Computed values

According to r²SCAN+rVV10, a single Ru adatom on Au-substituted Cu(111) (Au in 1/4 of the top layer) (remark: this method missed its lab check on metal adatoms; the added element's arrangement is assumed) has an adsorption energy relative to the free atom (negative = bound) of -3.461 eV.